DFT results

Q: What does r2SCAN+U give for FrMnInF$_6$ (space group Imma)?
A: The F 2p orbital occupancy per atom is 5.7 and the normalized first moment of the occupied F 2p projected density of states about the VBM is -4.54 eV.

Task: estimate the DFT-r2SCAN result for CrMnRuSb (space group F-43m).
Answer: Cr 3d orbital occupancy per atom 5.2, mean energy of the filled chromium 3d states measured from the Fermi level -2.92 eV, Mn 3d orbital occupancy per atom 5.6, mean energy of the filled manganese 3d states measured from the Fermi level -3.56 eV, Ru 4d orbital occupancy per atom 7.7 and mean energy of the filled ruthenium 4d states measured from the Fermi level -2.99 eV

Q: What does DFT-r2SCAN give for BaZnGa$_3$ (space group I4mm)?
A: The Ba 5p orbital occupancy per atom is 5.9, the mean energy of the filled barium 5p states measured from the Fermi level is -13.38 eV, the Zn 3d orbital occupancy per atom is 9.9, the mean energy of the filled zinc 3d states measured from the Fermi level is -7.41 eV, the Ga 4s orbital occupancy per atom is 1.3 and the mean energy of the filled gallium 4s states measured from the Fermi level is -5.93 eV.

Q: What does DFT-r2SCAN give for CsRbZnSn (space group P2$_1$/m)?
A: The Sn 5s orbital occupancy per atom is 1.7, the normalized first moment of the occupied Sn 5s projected density of states about the VBM is -6.46 eV, the Sn 5p orbital occupancy per atom is 4.1 and the normalized first moment of the occupied Sn 5p projected density of states about the VBM is -1.09 eV.

Task: estimate the DFT-r2SCAN result for Co4Al3Si (space group P4/mmm).
Answer: Co 3d orbital occupancy per atom 8.1, mean energy of the filled cobalt 3d states measured from the Fermi level -2.15 eV, Al 3p orbital occupancy per atom 2.3, mean energy of the filled aluminum 3p states measured from the Fermi level -4.58 eV, Si 3p orbital occupancy per atom 2.9 and mean energy of the filled silicon 3p states measured from the Fermi level -5.44 eV

Q: What does r2SCAN+rVV10 give for C$_2$H$_8$I$_6$N$_4$S$_2$ (space group C2/c)?
A: The C 2p orbital occupancy per atom is 1.9, the normalized first moment of the occupied C 2p projected density of states about the VBM is -6.78 eV, the H 1s orbital occupancy per atom is 0.5, the normalized first moment of the occupied H 1s projected density of states about the VBM is -8.64 eV, the N 2p orbital occupancy per atom is 4.0 and the normalized first moment of the occupied N 2p projected density of states about the VBM is -6.53 eV.

Q: What does r2SCAN+rVV10 give for LaAsSe (space group P21/m)?
A: The La 5d orbital occupancy per atom is 1.9, the La 4f orbital occupancy per atom is 0.2, the mean energy of the filled lanthanum 4f states measured from the Fermi level is -1.60 eV, the As 4s orbital occupancy per atom is 1.7, the mean energy of the filled arsenic 4s states measured from the Fermi level is -10.32 eV and the As 4p orbital occupancy per atom is 3.4.

Q: What does r2SCAN+U give for Rb$_2$FeCrF$_6$ (space group I4/mmm)?
A: The Rb 4p orbital occupancy per atom is 6.0, the normalized first moment of the occupied Rb 4p projected density of states about the VBM is -11.03 eV, the Fe 3d orbital occupancy per atom is 6.2, the normalized first moment of the occupied Fe 3d projected density of states about the VBM is -4.01 eV, the Cr 3d orbital occupancy per atom is 4.3 and the normalized first moment of the occupied Cr 3d projected density of states about the VBM is -1.61 eV.